We ran r2SCAN on Ba2SbBr (R-3m) and found that its volume is 42.8 Å³ per atom.

When NaLaS2 (R-3m) is calculated with r2SCAN, the volume is 25.6 Å³ per atom.

When Si2Se3S (I2_12_12_1) is calculated with r2SCAN+rVV10, the volume is 24.0 Å³ per atom.

We ran r2SCAN on MnPdHg (Cc) and found that its volume is 16.9 Å³ per atom.